## an O vacancy near the interface of SiO2 on the polar faces of 4H-SiC, 1.7 Å into the amorphous SiO2 from interface 2, the C face, (000-1), of 4H-SiC against SiO2, at a site bonded to 2 Si
TASK results
remark: one site in one model; shallow levels aren't counted
stable charge with the Fermi level at the VBM of 4H-SiC: 2 e
stable charge with the Fermi level at the CBM of 4H-SiC: -1 e